Computed values

[r2SCAN+rVV10] RaS2Zn (Cmcm): energy of formation = -1.64 eV/atom
[r2SCAN+rVV10] K2Pu2S6Sn (C2/m): energy of formation = -1.53 eV/atom
[r2SCAN+rVV10] Ba2Te5UZn (Cmc2_1): energy of formation = -1.40 eV/atom
[DFT-r2SCAN] AsBNi3 (C2/m): energy of formation = -0.23 eV/atom